Computed values

r²SCAN gives a Ga atom (bonded to 4 O; 3.38 Å from the defect) at an O vacancy holding two H (charge +2; as one H on metal and a hydroxyl; the missing O was bonded to 1 Ga and 3 Zn; nearest metals Zn at 1.7 Å, Zn at 2.0 Å, Zn at 2.9 Å, Ga at 3.0 Å and Zn at 3.1 Å) in amorphous Ga-Zn-O with Ga:Zn = 1:2 (remark: such values missed their lab check; a learned potential made the glass; includes a lasting rearrangement of the glass) a gallium-71 quadrupolar coupling C_Q of 16.1 MHz and an EFG asymmetry parameter η of 0.45.